Compound & Symmetry & Case & Theory & Remark & Result \\
\hline
Ag2HfSSe2 & C2/m & - & DFT-LDA & doubtful: it includes the strain energy of another functional's geometry & ΔE$_f$ -0.7 eV per atom \\
monoclinic FeNbO$_4$ & P2/c & biaxial ε$_∥$ = +1%, (001) plane & GGA-PBEsol & doubtful: the gap is so narrow that the bands may be inverted & electron effective mass m* 2.55 m0 \\
cubic Cr1 Rb3 Te4 & I-43m & - & HSE12s & - & computed band gap 0.0 eV \\
orthorhombic Ag1 In1 Te2 & Amm2 & - & HSE06 hybrid DFT & doubtful: it includes the strain energy of another functional's geometry & configurational energy (I-42d ordering taken as zero) 74.35 meV per atom \\